DFT results

cubic Y2O3, bismuth on the yttrium site (Bi_Y), charge -3, spin 1/2, on the Y site with 6 O at a mean 2.28 Å, about C1 symmetry, nucleus: Y with 6 O at 2.13 to 2.48 Å, 3.28 Å from the atom with the most spin
functional: r²SCAN on HSE06 geometries
remark: this charge is never the stable one; the isotropic part lacks core polarization
⁸⁹Y isotropic hyperfine coupling constant: -12.9 MHz
⁸⁹Y uniaxial hyperfine constant (A∥ − a_iso)/2: -2.46 MHz

hexagonal La2O3 (P-3m1), Y on La's site next to a vacancy of O, charge +1, spin 1/2, on the O site with 6 La at a mean 2.73 Å, about Cs symmetry, nucleus: Y with 6 O at 2.19 to 2.61 Å, part of the defect, 3.97 Å from the atom with the most spin
functional: DFT-HSE06
remark: the isotropic part lacks core polarization
⁸⁹Y isotropic hyperfine coupling constant: -17.0 MHz
⁸⁹Y uniaxial hyperfine constant (A∥ − a_iso)/2: -2.53 MHz

monoclinic HfO2 (#14), indium–yttrium defect pair (In_Hf–Y_Hf), charge -1, spin 1/2, about C1 symmetry, nucleus: Y with 7 O at 2.17 to 2.34 Å, part of the defect, 4.3 Å from the atom with the most spin
functional: DD-PBE0 on HSE06 geometries
remark: this charge is never the stable one; the isotropic part lacks core polarization
⁸⁹Y isotropic hyperfine coupling constant: -1.58 MHz
⁸⁹Y uniaxial hyperfine constant (A∥ − a_iso)/2: -0.56 MHz